First-principles data

* RaGdMn2O5 [P4/mmm]: HSE max. abs. magnetic moment per Gd atom (within atomic spheres) 6.91 μ_B, max. abs. magnetic moment per Mn atom (within atomic spheres) 3.74 μ_B
* intermetallic MnRhSn4 [I422]: r²SCAN mean Bader charge on manganese atoms 0.37 e, mean Bader charge on rhodium atoms -0.88 e, mean Bader charge on tin atoms 0.13 e
* Ca4AgSn3 [P4/mmm]: r²SCAN real part ε1 of the complex permittivity for 633 nm light -6.2, imaginary permittivity ε″ at 633 nm 15
* intermetallic Ba2PdPtCu6 [R-3m]: r²SCAN copper 3d occupation number per atom 9.8, mean energy of the filled copper 3d states measured from the Fermi level -2.46 eV
* NaPd3Sn2 [P6mm]: r²SCAN CIELAB lightness 78, CIE a* 1, b* 3, CIELAB chroma 3
* radium calcium platinum oxide (Ra2CaPtO6) [Fm-3m]: r²SCAN cell volume per atom 15.2 A^3/atom
* CoNiZnGe [F-43m]: r²SCAN magnetic moment at the Co site 1.24 μ_B, magnetic moment at the Ni site 0.31 μ_B
* C14H8N2O8 [P-1]: r2SCAN+rVV10 shifted to the HSE06 gap threshold energy for direct absorption of 1 per micrometer 3.70 eV, calculated absorption threshold measured from the band-gap energy 0.17 eV, threshold energy for direct absorption of 10 per micrometer 4.18 eV, linear absorption coefficient (direct transitions, 589 nm) 0.00 per μm, theoretical maximum power conversion efficiency of a 0.5 μm thick solar cell from direct absorption 0.6 %
* FrLiZnPo2 [I-4m2]: r2SCAN+rVV10 calculated bandgap energy 1.05 eV
* intermetallic SrAg5In2 [Immm]: r²SCAN Vzz(Sr) -2.99 ×10²¹ V/m², asymmetry parameter of the electric field gradient at Sr 0.73, Sr quadrupolar coupling magnitude 22.1 MHz, highest Sr NQR frequency 3.51 MHz, Vzz(In) -11.5 ×10²¹ V/m², asymmetry parameter of the electric field gradient at In 0.57
* strontium calcium platinum boride (SrCaPt8B2) [P6/mmm]: r²SCAN electronic density of states at the Fermi level N(EF) 0.44 per eV per atom
* intermetallic Cu2Au3In [Cmmm]: r²SCAN ħω_p (intraband, unscreened) 8.13 eV, minimum Drude plasma frequency over polarization directions 8.02 eV, plasmonic FOM (−Re ε/Im ε) at 633 nm 1.4, fraction of incident sunlight absorbed by an opaque specimen 21 %, luminous transmittance of a 10 nm thick film 38 %, spectral extent of optical hyperbolicity 0.00 eV